Crystal, System, Functional, Remark, Initial-state Bader charge of In (no core hole) [e], Bader charge of In with the core hole (hole charge included) [e]
clean InP(110) surface, "surface In atom (bonded to 3 P, and to Cl of the adsorbate; 0.3 Å below the adsorbate-free surface's top heavy atom) beside the adsorbed product of the step HfCl4 → HfCl3* + Cl*, surface coverage 0.68 nm⁻²", r²SCAN on r²SCAN+rVV10 geometries, the product may have lower forms, 1.09, 1.27